DFT results

Task: estimate the LDA result for the ZrTaC2(110) surface (space group P4/mmm) (6.9 Å film) (remark: doubtful: it includes the strain energy of another functional's geometry).
Answer: E_surf 1.9 J m⁻²